First-principles data

## In2FeMnO6 (R3m)
r²SCAN+U results
G: 67 GPa
E: 178 GPa